Simulation summary

crystal, symmetry, system, functional, electron affinity [eV]
In2NP, P3m1, "(11-20)-oriented surface, t_film = 5.8 Å", WC, 4.51
MoSeTe, Cm, "sheet, 1 layer", HSE06, 3.50
HfZrS3Se, Cm, "2D form, 1-layer-thick film", HSE06@PBE, 4.78
BiYO2Te, I4mm, "(1 0 0)-oriented surface, t_film = 7.8 Å", LDA, 2.93